When Ir_In in bixbyite indium oxide in Ia-3, No. 206 (charge +1, spin 1/2, on the In site with 6 O at a mean 2.18 Å, about Ci symmetry, nucleus: In with 6 O at 2.13 to 2.24 Å, 3.35 Å from the atom with the most spin, mean of 2 alike) is calculated with DD-PBE0 on HSE06 geometries (remark: the isotropic part lacks core polarization), the A_iso(¹¹⁵In) is -16.2 MHz and the anisotropic ¹¹⁵In hyperfine interaction constant b (A∥ = a + 2b) is 0.32 MHz.
When Re on Sn's site in Zn2SnO4 in P4122 is calculated with r2SCAN with HSE06 band edges, the 0–0 transition energy for hole capture starting from charge state +1 is 1.72 eV, the lattice relaxation energy for hole capture by the +1 charge state is 0.79 eV, the average phonon energy for hole capture in charge state +1 is 63 meV, the lower bound on the HR factor for hole capture at charge +1 is 12.5, the classical activation energy for non-radiative capture of a hole by the defect with charge +1 is 0.28 eV and the PL FWHM (300 K, hole capture, initial charge +1) is 0.57 eV.
When Ga_W in ditungsten carbide in P-31m, No. 162 is calculated with RPBE on r2SCAN geometries (remark: not checked against measurements), the Ga impurity formation energy, referenced to bulk Ga and bulk W is 1.69 eV.
We ran r2SCAN ΔSCF on r2SCAN+rVV10 geometries on an O atom (in C3HCoNO4; bonded to N, and to Si of the surface) of reacted Co(CO)3(NO) (turned into C3HCoNO4 (with H from the slab, on Si)) on silicon (100) surface (2×1) whose dimers each carry one hydrogen atom and one OH group, with all the groups on the same side of the row (coverage 0.85 per nm²) (remark: its lab check passed, but had no case like this; the surface is metastable, as it has a lower form; other products may be lower; less sure, as electrons probably drifted into a level that the hole pulls down) and found that its O 1s binding energy (referenced to the vacuum level of the adsorbate-free surface, calibrated to one measured line) is 536.52 eV.
We ran BEEF-vdW on rescaled rev-vdW-DF2 geometries on Si-terminated C49-TiSi2(021) with Nb in place of one Si atom 0.3 Å below the surface (axes a < c < b) (remark: the same calculation in rev-vdW-DF2 missed its lab check on pure metals; the real surface would probably be partly covered by its own adatoms) and found that its energy to replace one silicon atom with niobium using the elemental solids as reservoirs is 1.39 eV and its solute segregation energy (zero at the corresponding site 5.1 Å deep, negative where this site is more stable) is -0.72 eV.
When Lu on Hf's site next to Zr on Hf's site in monoclinic HfO2 in P21/c (charge +1, spin 1, about C1 symmetry, nucleus: O with 2 Hf at 2.12 to 2.13 Å, 1 Zr at 2.17 Å and 1 O at 2.34 Å, 5.04 Å from the atom with the most spin) is calculated with HSE06 hybrid DFT, the smallest-magnitude principal value of the ¹⁷O hyperfine tensor is 9.20 MHz, the oxygen-17 hyperfine interaction tensor eigenvalue with the middle absolute value is 9.83 MHz, the largest-magnitude principal value of the ¹⁷O hyperfine tensor is -101 MHz and the A_iso^core(¹⁷O) is 31.5 MHz.
When a single Ti adatom on 2% biaxially tensile-strained freestanding monolayer 2H-WS2 is calculated with rev-vdW-DF2 (remark: such values missed their lab check), the (2+/+) charge transition level above the VBM is -0.26 eV, the (2+/+) charge transition level below the CBM is 1.71 eV, the defect level ε(+2/+1) with respect to the vacuum level is -6.12 eV, the (+/0) charge transition level above the VBM is -0.04 eV, the (+/0) charge transition level below the CBM is 1.49 eV and the defect level ε(+1/0) with respect to the vacuum level is -5.91 eV.
We ran HSE06 (partly with r2SCAN force constants) + T-matrix and Boltzmann transport on Fe_Sn in rutile tin dioxide in P4_2/mnm, No. 136 (charge -1, 5 unpaired electrons, no free-carrier scattering, averaged over directions) (remark: the same calculation in r2SCAN missed its lab check on dopants that give free carriers; the defect's scattering is probably a little low; leaves out scattering by the defect's spin or reorientation) and found that its k_L (300 K, defect conc. 1e17 cm⁻³) is 47.7 W/(m·K), its phononic thermal conductivity at 300 K with 1 × 10¹⁸ defects per cubic centimeter is 47.7 W/(m·K), its lattice thermal conductivity κ_l (300 K, 1e19 defects/cm³) is 47.3 W/(m·K), its lattice heat conductivity for 1 × 10²⁰ defects per cubic centimetre at 300 K is 43.9 W/(m·K) and its phonon thermal conductivity at 300 K and a defect density of 1 × 10²¹ cm⁻³ is 29.1 W/(m·K).
When the reaction Ir(C2H4)2(acac)* + O* → Ir(CH3C(O)CC(CH3)O)(C2H4)2* + OH* on Ir(211) precovered with 7.7 O per nm² (1.82 nm² cell, acac: acetylacetonate) is calculated with harmonic transition-state theory on optB88-vdW//rev-vdW-DF2 (remark: the same calculation in rev-vdW-DF2 missed its lab check on clean surfaces' barriers; the barrier may be too high, as the path starts above the reactants' lowest state; may be too fast, as any rise to the separated fragments isn't counted), the log10 of the site-normalized forward rate constant in s⁻¹ at unit coverages, 200 °C is -14.7, the log10 of the site-normalized forward rate constant in s⁻¹ at unit coverages, 300 °C is -10.0 and the log10 of the site-normalized forward rate constant in s⁻¹ at unit coverages, 400 °C is -6.7.
When Sr_Al in CuAu-ordered Ga0.5Al0.5As in P-4m2, No. 115 (an ordered alloy, with the pure elements as reservoirs) is calculated with HSE06 hybrid DFT (remark: not checked against measurements), the formation energy with the Fermi level at midgap is 1.52 eV, the energetically most favorable charge state, Fermi level halfway between VBM and CBM is -1 e, the ΔE_f(q = 0) with the Fermi energy at the VBM is 1.84 eV and the ΔE_f(q = -1) with the Fermi energy at the VBM is 2.44 eV.
We ran r2SCAN meta-GGA on a Ga atom (bonded to 5 O; 3.18 Å from the defect) at interstitial H (charge -1; as a hydroxyl; nearest metals Zn at 2.6 Å, Zn at 2.6 Å, Zn at 2.6 Å, Ga at 2.6 Å and Zn at 2.8 Å) in amorphous In-Ga-Zn-O (In:Ga:Zn = 1:3:6) (remark: such values missed their lab check; a learned potential made the glass; it may ionize in a larger cell; metals trap two of the electrons, and in HSE06 such forms are almost never as stable as charge +1; includes a lasting rearrangement of the glass) and found that its ⁷¹Ga QCC (C_Q) is -25.9 MHz and its asymmetry parameter η of the electric field gradient tensor is 0.40.
We ran HISS on a Si vacancy near the interface of SiO2 on 4H-SiC(1-100) (1.1 Å into the 4H-SiC from interface 2, at a site bonded to 3 C + 1 O) (remark: one site in one model; one charge is only metastable; includes a wider rearrangement of the stack; its rebonding leaves an atom further out short of a bond; not converged with the cell's size; the same calculation in HSE06 missed its lab check) and found that its thermodynamic charge-state transition energy (-3/-4) measured from the valence band top of 4H-SiC is 4.32 eV.
We ran HSE06 hybrid DFT on the B_Si–C_Si pair in 4H-silicon carbide (in its lowest form at each charge) (remark: not checked against measurements) and found that its ΔE^f (q = 0, hydrostatic, ΔV/V_0 = -1.5%) is -301 meV, its ΔE^f (q = 0, hydrostatic, ΔV/V_0 = +1.5%) is 286 meV, its ΔE_form (-2% biaxial strain, (001) plane, q = 0) is -721 meV, its ΔE_form (+2% biaxial strain, (001) plane, q = 0) is 562 meV, its ΔE_form (-1% strain, uniaxial stress ∥ [100], q = 0, most stable orientation) is -183 meV and its ΔE_form (+1% strain, uniaxial stress ∥ [100], q = 0, most stable orientation) is 67 meV.
We ran RPBE//rev-vdW-DF2 on the SiH2I2 adsorbate on a tetragonal WSi2(112) slab with Si termination and a pre-existing Br adlayer of 6.4 atoms nm⁻² (1.24 nm² cell) (remark: the same calculation in rev-vdW-DF2 missed its lab check on clean surfaces; the surface itself rearranges; the layer has a lower arrangement that the search missed) and found that its chemisorption or physisorption energy (negative if bound) is 0.27 eV and its change in adsorption energy relative to the clean surface (positive = weaker binding) is 0.09 eV.
When a Ge dangling bond (backed by two Ge and one Si) with added NH2 near the interface of SiO2 on relaxed Si0.25Ge0.75(001) (0.5 Å into the Si0.25Ge0.75 from interface 2) is calculated with HISS (remark: one site in one model; shallow levels aren't counted; a lower structure may be missing), the thermodynamically stable charge state for all Fermi levels in the Si0.25Ge0.75 gap is 0.00 e.
We ran ωB97M-V//r2SCAN+rVV10 on the reaction As2(g) → As2* (adsorption of a growth species) on unpassivated clean InAs(110) surface (1.57 nm² cell) (remark: not checked against measurements; includes a rearrangement of the surface) and found that its energy change on adsorption ΔE is -0.92 eV.
We ran r2SCAN+rVV10 on tetragonal MoSi2(110)/graphene-bilayer coincidence interface with Cl replacing Si (one solute atom per 0.71 nm², matched at 4:13 surface cells, rotated by 13.9°, graphene strained by 2.1% and 1.8%) (remark: not checked against measurements; an idealized interface, with no sites tried inside the graphene) and found that its ΔE_FS of a substitutional solute, bulk MoSi2 site to MoSi2 fracture surface (negative if bound) is -4.93 eV.
When cation-anion co-doped bulk AlN in the graphite-like hexagonal phase (sheets held planar, Ti replacing 2.08% of cations and C replacing 2.08% of anions) (stress-free, one quasi-random Al47TiCN47 cell) is calculated with r2SCAN meta-GGA (remark: not checked against measurements), the energy relative to the wurtzite phase is 215.8 meV per formula unit.
We ran DFT (PBEsol) on Ti substituting for Si in a stack of a-HfO2 and a-SiO2 between TiN(001) electrodes, with 1.7 extra O per nm² (2.8 Å from the electrode's outer plane at interface 2 (with the amorphous SiO2), at a site bonded to 4 O, 8.6×10¹³ per cm²) (remark: one site in one model; not checked against measurements) and found that its formation energy at the electrode's Fermi level (against hcp Ti and Si) is -0.58 eV.
When the etch step (*Ge)(*Si)(*SiF)GeF + HF(g) → (*Ge)(*SiF)GeF2 + *SiH (HF breaking the Ge-Si back bond) on Si0.5Ge0.5(100)-(2×1), with one F on each dimer atom (at the Ge that starts bonded to F at 1.75, Si at 2.40, Si at 2.47 and Ge at 2.44 Å, whose 2.40 Å bond breaks, 1.22 nm² cell) is calculated with r2SCAN+rVV10 (remark: one random arrangement of the alloy), the Ge-F distance at the transition state (a bond that the reaction forms) is 1.97 Å, the Si-H distance at the transition state (a bond that the reaction forms) is 1.90 Å, the scissile F–H bond length in the transition structure is 1.10 angstrom, the scissile Ge–Si bond length in the transition structure is 3.00 angstrom and the TS imaginary frequency (lower bound) is 588 1/cm.
We ran DLPNO-CCSD(T)/CBS//B3LYP-D4 plus ωB97M-V/SMD solvation on the hydrolysis of the Si–F bond of Si(OH)3-F in water (2 further explicit waters, in pure water, an alternative to the lowest path found, associative path) (remark: this method missed its lab check) and found that its Gibbs free energy of activation ΔG‡ at 25 °C for the greatest climb from the reactants or any previously reached minimum is 95.3 kJ/mol.
When a chemisorbed atomic N layer on the W(110) surface (10.5 N atoms/nm²) is calculated with rev-vdW-DF2 (remark: this method missed its lab check on pure metals), the ⟨E_ads⟩ per N, reference NH3(g) − 3/2 H2(g), negative if exothermic is -0.66 eV.
When the Ru_Ni substitutional defect at the (111) twin boundary in MnP-type NiSi (one solute atom per 1.14 nm²) is calculated with r2SCAN meta-GGA (remark: not checked against measurements), the impurity segregation energy at the most favourable site with respect to a substitutional lattice site in bulk NiSi (negative = exothermic) is -0.33 eV.
When an O atom (bonded to 3 In and 1 Zn; 2.97 Å from the defect) at interstitial H (charge -1; as a hydroxyl; nearest metals In at 2.4 Å, In at 2.5 Å, In at 2.6 Å, Zn at 2.6 Å and In at 2.9 Å) in In-Zn-O in the amorphous phase (In:Zn at. ratio 2:1) is calculated with r2SCAN meta-GGA (remark: such values missed their lab check; a learned potential made the glass; the structure isn't a minimum in HSE06; it may ionize in a larger cell; metals trap two of the electrons, and in HSE06 such forms are almost never as stable as charge +1; includes a lasting rearrangement of the glass; the sign means little, as η is near 1), the nuclear quadrupole coupling constant C_Q of ¹⁷O is 1.74 MHz and the asymmetry parameter η of the electric field gradient tensor is 0.92.
When a C atom (bonded to H and 2 C, and to Ga of the surface) of intact adsorbed MgCp2 on pristine GaAs (110) facet (coverage 0.74 per nm²) is calculated with r2SCAN on r2SCAN+rVV10 geometries (remark: partly dissociated, with a bond stretched by over 18%), the Bader effective charge of carbon in the ground state is -0.23 e, the Bader charge of C with the core hole (hole charge included) is -1.28 e and the ΔN_Bader of the adsorbate (core-hole state minus ground state, overestimates charge transfer) is 0.31.
We ran DD-PBE0 on HSE06 geometries on the Al_Hf–Al_Hf pair in ordered Hf0.5Zr0.5O2 in Pc, No. 7 (polar orthorhombic phase, Hf and Zr in alternate (001) planes, charge -1, spin 1/2, about C1 symmetry, nucleus: Zr with 7 O at 2.03 to 2.33 Å, 2.22 Å from the atom with the most spin) (remark: this charge is never the stable one; the isotropic part lacks core polarization) and found that its axial hyperfine parameter b of ⁹¹Zr (defined by A∥ = a + 2b) is -0.56 MHz.
We ran r2SCAN meta-GGA on Pt on Si's site in beta-Si3N4 in P63/m (charge -2) (remark: the ground state's spin is unsure) and found that its Bader charge of one N atom 3.3 Å from the defect center is -2.32 e and its Bader charge of one Si atom 3.4 Å from the defect center is 3.08 e.
When a free-standing (111) film of 6 cation layers cut from polar orthorhombic (Pca21) Hf0.5Zr0.5O2 (polar axis c, Hf and Zr in alternate planes, with 1 × (OH⁻ added on the positive face and H⁺ added on the negative face), doped with 1 Si for Hf per 45 Å² cell, dopants in the outermost cation layer at the polarization's positive face) is calculated with LDA on r2SCAN+rVV10 geometries (remark: not checked against measurements), the Si solution energy E_sol (α-cristobalite as source, monoclinic HfO2 as by-product) is 0.474 eV per Si.
We ran r2SCAN with semicore states on an O atom (bonded to 2 Ga and 1 Zn at 1.83 to 2.01 Å) in Ga-Zn-O in the amorphous phase (Ga:Zn at. ratio 1:5) (defect-free, quenched sample 4) (remark: such values missed their lab check; a learned potential made the glass) and found that its nuclear quadrupole coupling constant C_Q of ¹⁷O is 5.04 MHz.
When a V_N–2H complex near the Al2O3/Al0.25Ga0.75N(0001) interface (1.5 Å into the Al0.25Ga0.75N from interface 1, the Ga face, (0001), of Al0.25Ga0.75N against Al2O3) is calculated with TASK (remark: one site in one model; a metastable level in HSE06; its depth differs with its charge; the same calculation in HSE06 missed its lab check), the Fermi level position above the Al0.25Ga0.75N VBM where the stable charge state changes between +3 and +2 is 2.28 eV and the Fermi level position above the Al0.25Ga0.75N VBM where the stable charge state changes between +2 and +1 is 0.77 eV.
When one Kr atom in non-crystalline Al3O3N (at one cell's bottleneck, centred 1.16 Å from the nearest atom of the undisturbed glass, closest contact Kr to Al 2.45 Å) is calculated with r2SCAN+rVV10 (remark: a learned potential made the glass; bonds of the glass change; the gas only turns or shifts at the saddle; a lower path may be missing), the length of the diffusive jump over the energy barrier is 0.6 angstrom, the largest net host-atom displacement for the hop across the barrier is 1.3 angstrom, the saddle-point energy of that single hop relative to its higher-energy endpoint (lower-precision settings) is 0.00 eV and the barrier height of that single hop above the lower of its two minima, at coarser numerical settings is 1.20 eV.
When N on O's site in rutile GeO2 in P42/mnm (net spin 1 μB at charge +2 and 0 μB at charge +1, in a metastable form at charge +2) is calculated with HISS (remark: one charge is never the lowest (negative U); such values missed their lab check), the vertical emission energy for recombination of a conduction band electron with the defect in charge state +2 is 1.42 eV and the optical ionization energy (vertical) for hole detrapping from charge +2 is 3.62 eV.